Computed values

Formula, Case, Theory, Remark, Result
"Cu native-oxide surrogate, Cu2O(100) with 5.6 bridging OH per square nanometer", "reaction [C4H9O3P]H* + MoCl5 → [C4H9O3P]MoCl4* + HCl at a full inhibitor layer of butylphosphonic acid (bound by BuPO3H2 + OH* → PC4H10O3* + H2O; 5.6 per nm²), in-plane cell area 1.43 nm², pressure of the gas 10 Pa", transition-state theory on rev-vdW-DF2//r2SCAN+rVV10, "not checked against measurements; from a constrained structure, not a true saddle; with estimated vibrations", log10 of the reaction probability at 400 °C -37.5
gas-phase oxidative addition MoCp(CO)(NO) + H2 → MoH2Cp(CO)(NO), -, transition-state theory with Eckart tunneling on ωB97M-V//ωB97X-D3(BJ) (ωB97X-V for some structures), "this method missed its lab check on rates; needs a change of spin, so may be far slower; may be far slower at low pressure; the pair may be trapped as a complex; a path in another spin may be far faster", "log10 of the reaction probability per collision (100 °C, quintet path, high-pressure limit) -24.9; log10 of the reaction probability per collision (200 °C, quintet path, high-pressure limit) -20.0; log10 of the reaction probability per collision (300 °C, quintet path, high-pressure limit) -16.9; log10 of the reaction probability per collision (400 °C, quintet path, high-pressure limit) -14.7"
gas-phase reaction HfCpCl3 + cyclo[OSiH2OSiH2OSiH2OSiH2] → Hf(OSiH2OSiH2OSiH2OSiH2Cl)CpCl2, second reactant: a molecular model of a siloxane ring of four Si; surface modeled: silica, transition-state theory with Eckart tunneling on ωB97M-V//ωB97X-D3(BJ), "not checked against measurements; part of the path wasn't followed, so the barrier may be higher", log10 of the fraction of collisions leading to reaction at 100 °C (high-pressure limit) -15.8; log10 of the fraction of collisions leading to reaction at 200 °C (high-pressure limit) -14.1; log10 of the fraction of collisions leading to reaction at 300 °C (high-pressure limit) -12.9; log10 of the fraction of collisions leading to reaction at 400 °C (high-pressure limit) -12.1
the gas-phase silylation ScCl3 + Si2H6 → Sc(SiH3)Cl2 + SiH3Cl, -, transition-state theory with Eckart tunneling on ωB97M-V//ωB97X-D3(BJ), not checked against measurements, log10 of the fraction of collisions leading to reaction at 100 °C (high-pressure limit) -18.5; log10 of the fraction of collisions leading to reaction at 200 °C (high-pressure limit) -15.7; log10 of the fraction of collisions leading to reaction at 300 °C (high-pressure limit) -13.8; log10 of the fraction of collisions leading to reaction at 400 °C (high-pressure limit) -12.4
non-crystalline TiO2 with 4.1 surface OH groups per square nanometer, "reaction C4H10O3P* + H2 → BuPO3H2 + H* at a full inhibitor layer of butylphosphonic acid (bound by BuPO3H2 + OH* → PC4H10O3* + H2O; 3.4 per nm²), in-plane cell area 1.46 nm², pressure of the gas 10 Pa", transition-state theory on optB88-vdW//r2SCAN+rVV10, r2SCAN+rVV10 missed its lab check on layers' densities and losses; a lower path may exist; no saddle was found; one patch of a glass that a learned potential made, log10 of the reaction probability at 250 °C -29.1
gas-phase reaction between TaI5 and CH3 yielding TaI4 and CH3I by abstraction, -, transition-state theory with Eckart tunneling on ωB97M-V//ωB97X-D3(BJ), not checked against measurements; strong spin-orbit coupling is left out, log10 of the fraction of collisions leading to reaction at 100 °C (high-pressure limit) -4.7; log10 of the fraction of collisions leading to reaction at 200 °C (high-pressure limit) -4.4; log10 of the fraction of collisions leading to reaction at 300 °C (high-pressure limit) -4.2; log10 of the fraction of collisions leading to reaction at 400 °C (high-pressure limit) -4.1
gas-phase reaction HfCl4 + Si(CH3)(OSiH3)3 → Hf(CH3)Cl3 + SiCl(OSiH3)3, second reactant: a molecular model of a methyl; surface modeled: a low-k organosilicate, transition-state theory with Eckart tunneling on ωB97M-V//ωB97X-D3(BJ), "not checked against measurements; another of the model's groups binds in the highest saddle, which may lie too low", log10 of the fraction of collisions leading to reaction at 100 °C (high-pressure limit) -24.3; log10 of the fraction of collisions leading to reaction at 200 °C (high-pressure limit) -20.6; log10 of the fraction of collisions leading to reaction at 300 °C (high-pressure limit) -18.2; log10 of the fraction of collisions leading to reaction at 400 °C (high-pressure limit) -16.4
gas-phase ligand exchange Cu(Me-amd) + AlCl3 → CuCl + Al(Me-amd)Cl2, "Me-amd: N,N'-dimethylacetamidinate", transition-state theory with Eckart tunneling on ωB97M-V//ωB97X-D3(BJ), "not checked against measurements; in ωB97M-V at 300 °C it's limited by collisions, so only an upper bound; overstated, as the saddle lies below the reactants; the pair may be trapped as a complex", log10 of the fraction of collisions leading to reaction at 100 °C (high-pressure limit) 0.0; log10 of the fraction of collisions leading to reaction at 200 °C (high-pressure limit) 0.0; log10 of the fraction of collisions leading to reaction at 300 °C (high-pressure limit) 0.0; log10 of the fraction of collisions leading to reaction at 400 °C (high-pressure limit) 0.0